Computed values

We ran RPBE//r2SCAN+rVV10 on the removal of one surface atom as HfCl4(g) on hydroxylated m-HfO2(001) (7.6 bridging OH/nm²) after adsorption of 5.7 HCl/nm² (1.05 nm² slab cell) (remark: not checked against measurements; a rebuilt layer, which a real surface needn't reach; an upper bound) and found that its ΔE_rem (minimum over sites found, any ligands supplied by the surface) is 0.03 eV.
We ran r2SCAN+rVV10 on the removal of one surface atom as SiH(g) on Si(111) covered by 1 ML H (one per top Si atom) (1.15 nm² slab cell) (remark: not checked against measurements; an upper bound) and found that its ΔE_rem (minimum over sites found, any ligands supplied by the surface) is 6.97 eV.
We ran HSE06//r2SCAN+rVV10 on the removal of one surface atom as H2O(g) on hydroxylated α-Al2O3(0001) (15.3 nm⁻² bridging OH) with 1.5 nm⁻² adsorbed HF (1.37 nm² slab cell) (remark: not checked against measurements; a rebuilt layer, which a real surface needn't reach; an upper bound) and found that its ΔE_rem (minimum over sites found, any ligands supplied by the surface) is 0.48 eV.
When the removal of one surface atom as LaF3(g) on restructured, hydroxylated h-La2O3(0001) surface bearing OH, after OH-to-F exchange at 10.0 sites per nm² (1.20 nm² slab cell) is calculated with r2SCAN+rVV10 (remark: not checked against measurements; a rebuilt layer, which a real surface needn't reach; an upper bound), the ΔE_rem (minimum over sites found, any ligands supplied by the surface) is 6.37 eV.
When the removal of one surface atom as NH3(g) on GaN(0001) with 75% of the surface Ga atoms terminated by OH and 25% by H2O, after adsorption of 3.8 HF/nm² (1.05 nm² slab cell) is calculated with HSE06//r2SCAN+rVV10 (remark: not checked against measurements; a rebuilt layer, which a real surface needn't reach; an upper bound; the polar slab has an unscreened field; the starting surface has a lower form), the ΔE_rem (minimum over sites found, any ligands supplied by the surface) is 1.44 eV.
When the removal of one surface atom as InCl(g) on initially bare InP(110), after adsorbing 5.4 Cl per nm² (1.47 nm² cell) is calculated with HSE06//r2SCAN+rVV10 (remark: not checked against measurements; a rebuilt layer, which a real surface needn't reach; an upper bound), the ΔE_rem (minimum over sites found, any ligands supplied by the surface) is 2.30 eV.
When the removal of one surface atom as RuBr3(g) on initially bare Ru(0001), after adsorbing 11.9 Br per nm² (0.76 nm² cell) is calculated with r2SCAN+rVV10 (remark: not checked against measurements; a rebuilt layer, which a real surface needn't reach; an upper bound), the ΔE_rem (minimum over sites found, any ligands supplied by the surface) is 2.26 eV.
When the removal of one surface atom as ZrF4(g) on initially bare monoclinic ZrO2 (-111) surface after exchanging 3.0 O nm⁻² for 2 F apiece (1.33 nm² slab cell) is calculated with rev-vdW-DF2//r2SCAN+rVV10 (remark: not checked against measurements; an upper bound), the ΔE_rem (minimum over sites found, any ligands supplied by the surface) is 5.56 eV.
When the removal of one surface atom as H2O(g) on hydroxylated rutile SnO2(110), with 4.7 terminal OH and 4.7 bridging OH per nm², after adsorbing 6.2 HF per nm² (1.29 nm² slab cell) is calculated with rev-vdW-DF2//r2SCAN+rVV10 (remark: not checked against measurements; an upper bound; sensitive to the slab's thickness), the ΔE_rem (minimum over sites found, any ligands supplied by the surface) is 0.78 eV.
We ran RPBE//r2SCAN+rVV10 on the removal of one surface atom as TiBr4(g) on Br-substituted anatase TiO2(101), with 1.7 O/nm² of the initially bare surface replaced by 2 Br per O (1.16 nm² slab cell) (remark: not checked against measurements; an upper bound) and found that its ΔE_rem (minimum over sites found, any ligands supplied by the surface) is 3.31 eV.
When the removal of one surface atom as SiH2(g) on Si0.5Ge0.5(100)-(2×1), with one H on each dimer atom, after adsorbing 1.6 HCl per nm² (1.23 nm² cell) is calculated with HSE06//r2SCAN+rVV10 (remark: not checked against measurements; a rebuilt layer, which a real surface needn't reach; an upper bound; one random arrangement of the alloy), the ΔE_rem (minimum over sites found, any ligands supplied by the surface) is 4.30 eV.
When the removal of one surface atom as AlF3(g) on AlN(10-10), with one OH on each top Al and one H on each top N, after adsorbing 4.3 HF per nm² (0.93 nm² cell) is calculated with RPBE//r2SCAN+rVV10 (remark: not checked against measurements; a rebuilt layer, which a real surface needn't reach; an upper bound; the starting surface has a lower form), the ΔE_rem (minimum over sites found, any ligands supplied by the surface) is 2.65 eV.
When the removal of one surface atom as PtBr4(g) on Pt(111) + 5.0 Br/nm² (adsorbed on the bare surface) (0.80 nm² slab cell) is calculated with rev-vdW-DF2//r2SCAN+rVV10 (remark: not checked against measurements; an upper bound; r2SCAN+rVV10's magnetism here may be an artefact), the ΔE_rem (minimum over sites found, any ligands supplied by the surface) is 6.63 eV.
We ran HSE06//r2SCAN+rVV10 on the removal of one surface atom as SiF(g) on 4H-SiC(0001), with one H on each top Si atom, after replacing 9.2 H per nm² by F (0.98 nm² slab cell) (remark: not checked against measurements; a rebuilt layer, which a real surface needn't reach; an upper bound; on the hexagonally stacked one of this polytype's two terraces) and found that its ΔE_rem (minimum over sites found, any ligands supplied by the surface) is 9.49 eV.
When the removal of one surface atom as Ti(g) on O-covered TiN(100) at a coverage of 8.4 O atoms/nm², starting from the clean surface (0.71 nm² slab cell) is calculated with RPBE//r2SCAN+rVV10 (remark: not checked against measurements; a rebuilt layer, which a real surface needn't reach; an upper bound; the slab may be too thin), the ΔE_rem (minimum over sites found, any ligands supplied by the surface) is 9.24 eV.
We ran RPBE//r2SCAN+rVV10 on the removal of one surface atom as AlCl3(g) on Al(100) + 12.6 Cl/nm² (adsorbed on the bare surface) (1.27 nm² slab cell) (remark: not checked against measurements; a rebuilt layer, which a real surface needn't reach; an upper bound) and found that its ΔE_rem (minimum over sites found, any ligands supplied by the surface) is -0.24 eV.